First-principles data

Calculations on a slab model of the (001) surface of HfNb6Mo2 (≈9-Å-thick layer with the outermost Nb substituted by Ti, indices in the ordered crystal's lattice basis) with HSEsol+SOC yield a work function of 3.37 eV.
With r2SCAN meta-GGA, we obtain for a (001) film of NiAu2Zn2 (about 11 Å thick (on the ordered crystal's own axes), with Mg for the outermost Zn) a work function of 3.43 eV.
With DFT (PBEsol), we obtain for a hexagonal HfNbCS(11-20) slab [P-6m2] (5.0 Å thick layer) a work function of 3.67 eV.
With BEEF-vdW, we obtain for a monoclinic Pb5CdS6(010) slab [C2/m] (6.2 Å thick layer) (remark: doubtful) a work function of 4.51 eV.
Calculations on the (11-20) surface of In3GaN4 [R-3m] (4.8 Å film) with optPBE-vdW (remark: doubtful) yield a work function of 4.79 eV.
With HSE06 hybrid DFT, we obtain for an orthorhombic ZrGe3(001) slab [Cmcm] (9.6 Å thick layer) a work function of 4.33 eV.
With HSE06 hybrid DFT, we obtain for the (10-10) surface of La3AgAl3Ge2 [P-62m] (18.9 Å film) a work function of 2.39 eV.
With DFT (PBEsol), we obtain for the (10-10) surface of Mg3Ir2CuIn3 [P-62m] (19.8 Å film) a work function of 4.19 eV.